hafnium carbide (HfC) (space group Fm-3m, #225), Zn solute, element-rich limits at μ<sub>i</sub> = μ<sub>i</sub>(pure element) or where a vacancy formation energy reaches zero, other compounds neglected by optB86b-vdW on r²SCAN geometries (remark: the same calculation in r2SCAN missed its lab check) -> Q (V_Hf mechanism, equilibrium, Hf-rich, from the most stable site) 14.76 eV, Q (V_C mechanism, equilibrium, Hf-rich, from the most stable site) 3.63 eV, Q (V_Hf mechanism, equilibrium, C-rich, from the most stable site) 10.51 eV, Q (V_C mechanism, equilibrium, C-rich, from the most stable site) 5.04 eV